We ran r²SCAN on an interstitial P atom (Pᵢ) in titanium disilicide in Fddd, #70 (another low site, P takes a site of Si and pushes that atom out, P next to 3 Si and 4 Ti, host Si displaced off the lattice sites, 0.44 Å from the nearest ideal Si site) and found that its P vibrational energy ħω (lowest of three modes, frozen host lattice) is 23 meV, its P LVM energy (middle of 3 modes, fixed host) is 36 meV and its highest vibrational mode energy ħω of P (host atoms fixed) is 52 meV. When Cu at a substitutional site (Cu_C) in carbon in Fd-3m, #227 is calculated with r2SCAN with HSE06 band edges (remark: this method missed its lab check on levels), the zero-phonon line (ZPL) for hole capture at q = -1 is 2.89 eV, the relaxation energy for hole capture in charge state -1 is 0.20 eV, the mean phonon energy of the q → q + 1 hole-capture transition with q = -1 is 106 meV, the lower bound on the HR factor for hole capture at charge -1 is 1.9, the classical barrier for nonradiative hole capture in charge state -1 is 9.04 eV and the PL FWHM (300 K, hole capture, initial charge -1) is 0.35 eV. We ran scalar-relativistic r2SCAN on a neutral He atom interacting with a neutral Sr atom in vacuum (lowest electronic state found, spin-unrestricted) and found that its 2M_S at R = 0.3 Å is 2, its 2M_S at R = 0.35 Å is 2, its 2M_S at R = 0.4 Å is 2, its 2M_S at R = 0.45 Å is 2, its 2M_S at R = 0.5 Å is 2 and its 2M_S at R = 0.6 Å is 0.00. When As on the Mg site (As_Mg) in magnesium oxide in Fm-3m, #225 (charge +3) is calculated with HSE06, the isotropic on-site force constant of As is 37.6 eV/Å². When Ge on Hf's site in HfZrO4 in Pc (polar orthorhombic phase, Hf and Zr in alternate (001) planes, charge -1, spin 1/2, about C1 symmetry, nucleus: O with 1 Ge at 1.93 Å, 1 Hf at 2.07 Å and 1 Zr at 2.19 Å, 1.93 Å from the atom with the most spin) is calculated with HSE06 (remark: this charge is never the stable one), the p-projected spin magnetization within the atom's PAW sphere is 0.057 electrons. When one impact of a neutral 25 eV Ar atom on Mo(110), with half a layer of O in threefold hollows (2×1) (incident along the normal, on a line that passes 0.72 Å from O 1.1 Å above the top and 0.97 Å from Mo 0.1 Å below the top, slab at 0 K, depths below the host's highest atom, negative above it) is calculated with r2SCAN molecular dynamics (remark: one trajectory, not a mean), the slab kinetic energy at 46.3 fs is 15.49 eV, the slab kinetic energy at 60.9 fs is 8.70 eV, the slab kinetic energy at 74.8 fs is 8.02 eV, the slab kinetic energy at 88.6 fs is 7.77 eV, the slab kinetic energy at 102.4 fs is 6.58 eV and the slab kinetic energy at 143.5 fs is 7.58 eV. We ran HSE06 on r2SCAN geometries on an O atom (bonded to 2 In and 1 Ga at 1.85 to 2.14 Å) (the higher in coupling of 2 such) in a-InGaZnO₄ obtained at a quenching rate of 270 K ps⁻¹ (defect-free, quenched sample 5) (remark: such values missed their lab check; a learned potential made the glass) and found that its NQCC C_Q for ¹⁷O is 5.44 MHz. We ran binary-encounter-Bethe (BEB) theory on Hartree-Fock orbitals with an ωB97M-V threshold on gaseous SnHCl3 (name: trichlorohydridotin) (remark: not checked against measurements) and found that its total ionisation cross section σ_ion for 100 eV electrons is 12.2 Å², its total ionisation cross section σ_ion for 200 eV electrons is 9.31 Å², its total ionisation cross section σ_ion for 500 eV electrons is 5.28 Å² and its total ionisation cross section σ_ion for 1000 eV electrons is 3.15 Å².